{"formula": "Cu3ScS4", "sg": "Cmmm", "xc": "vdW-DF-C09", "calculated electronic band gap [eV]": 0.0}